DFT results

According to r²SCAN, half-Heusler ZrIrAs has a volume of 19.1 Å3/atom.
According to r²SCAN+rVV10, Cu1 K1 Te2 (space group P4/nmm) has an E_form of -0.56 eV per atom.
At the r²SCAN+rVV10 level, Al1 In2 Ti5 (space group I4/mmm) shows an incompressibility of 107 GPa.
At the r²SCAN level, Y3Pt4Ge6 (space group P21/m) shows a volume of 19.0 Å3/atom.
According to HSE06, As1 Te1 Zr1 (space group Immm) has a volume of 23.6 Å3/atom.
At the r²SCAN, with the LDA for the positron level, Ba1 Hf1 N2 (space group P4/nmm) (remark: may be too short) shows a positron lifetime in the defect-free lattice of 163 ps.
At the r²SCAN level, the (20-21) surface of TiCoGe (space group P-62m) shows a γ_surf of 1.96 J m⁻².
According to HSE06, Ge2 Hf1 O6 (space group P4₂/mnm) has a net magnetization of 0.00 μB/atom.
At the r²SCAN level, Pd15 Th1 Y4 (115) (space group P4/mmm) shows a γ_surf of 1.50 J m⁻².
According to r²SCAN, Ga1 Ge1 Nb1 (110) (space group Fdd2) has an adsorption energy of intact H₂ (r²SCAN) of -0.45 eV.
According to r²SCAN, the (01-12) surface of Pt9Ag17Al (space group R3m) has a γ_surf of 1.34 J m⁻².
According to r²SCAN+rVV10, the (13-3) surface of monoclinic Cu2SiS3 (space group Cc) (remark: may be polar) has a γ_surf of 0.67 J m⁻².